PBEsol predicts that AuSb2 (space group Pa-3) has a theoretical E_gap of 0.00 eV. Experimentally, it has a band gap of 0 eV (a metal, no gap).